Simulation summary

compound & system & method & remark & free-surface segregation energy of a substitutional solute in rhodium, segregated to the Rh fracture surface (negative if bound) [eV] \\
\hline
W at the Rh(111)/TaN(0001) coincidence interface with N-terminated WC-type TaN & one solute per 1.00 nm² of interface, lattice-matched at 16:13 surface cells with a 13.9° twist, mismatch strain of 1.5% and 1.5% taken up by TaN & r²SCAN & not checked against measurements; an idealized interface, with no sites tried inside the TaN; the host has moments that may be an artifact; may not be fully relaxed; the fracture surfaces are metastable & -0.31 \\